First-principles data

Crystal, Symmetry, Case, Functional, Elastic strain energy [meV/atom], Half-trace of the in-plane stress tensor (compression negative) [GPa]
Co8RuPd, "P2/m, No. 10", "biaxially strained by -3% in the (010) plane, cell otherwise fixed", MACE-MPA-0 (machine-learned potential), 34.17, -17.09